Calculated properties

(10-10) hexagonal Laves phase ZrV₂ surface, thickness t = 4.5 Å by SevenNet-l3i5 (machine-learned potential) -> surface energy 1.78 J/m2
B1 InP, W_In defect, W doping level: 12.5% by PBEsol -> density of states within about 0.4 eV of the Fermi level 0.450 states/eV per atom
tiemannite (HgSe), Sn_Se defect, Sn doping level: 6.25% by HSE06 (remark: doubtful: a hybrid seldom loses a moment, so this one has probably kept a false state from its start) -> calculated widest gap near the Fermi level 0.237 eV, calculated gap between filled and empty levels 0.000 eV, net spin moment of the cell 0.000 μB, largest spin moment on one atom 0.000 μB; vs experiment: undoped HgSe (F-43m): band gap 0.0 eV (zero-gap material)
tetragonal ScCoBN in P4/nmm, Bi_Sc defect, 1-in-8 replacement by LDA (remark: doubtful: it includes the strain energy of another functional's geometry) -> substitution energy 7.08 eV
ScCoGe, (10-10) film, about 11 Å thick (on the ordered crystal's own axes), with Ti for the outermost Sc by LDA (remark: doubtful) -> work function 4.06 eV
tetragonal Mg₂AgGa₈ in P4/mmm, Ag_Ga (q = 0) defect (site 2 of 3), 33-atom cell, chemical potentials of the pure elements by MS-PBEl (remark: doubtful: it includes the strain energy of another functional's geometry) -> formation energy -0.18 eV
La8AgGa2 in C2/m, (100) surface, 18.1 Å film by HSE06 -> work function 2.88 eV
hexagonal La₂Ni₂GeSi in P-6m2 by PBEsol -> density of states within about 0.4 eV of the Fermi level 0.916 states/eV per atom
CsRbMgMnF6 in Pmmm by PBEsol+SOC -> net magnetic moment 0.50 μB/atom
Au2Ag8Zn, (001) film, about 12 Å thick (on the ordered crystal's own axes), with Cu for the outermost Ag by HSE06 -> density of states within about 0.2 eV of the Fermi level 0.228 states/eV per atom
(010) monoclinic GaNbO₄ surface in P2/c, thickness t = 11.1 Å by HISS+SOC -> ionization energy 9.23 eV
(100) tetragonal MgHf₂Ni₂ surface in P4/mbm, thickness t = 14.4 Å by vdW-DF-cx -> work function 3.96 eV
monoclinic Ti₂V₃C₄ in C2/m, Sn_V defect (6-fold site), 1-in-9 replacement by PBEsol -> density of states within about 0.4 eV of the Fermi level 0.463 states/eV per atom
Hg2Zn2S3Se in Cm, Bi substituting for Se, 1 in 4 by HSE06 (remark: doubtful) -> net spin moment of the cell 0.500 μB, largest spin moment on one atom 0.161 μB
hexagonal Sc₆ZnSb₂ in P-62m, V_Sb (q = 0) defect, cell size N_atoms = 27 by r2SCAN -> mean outward shift of the defect site's first shell of neighbours 0.017 Å, largest shift of a host atom 0.145 Å
BaIrAlO6 in P312, neutral Ar interstitial, 54-atom cell by B3LYP -> calculated widest gap near the Fermi level 1.241 eV, calculated gap between filled and empty levels 1.241 eV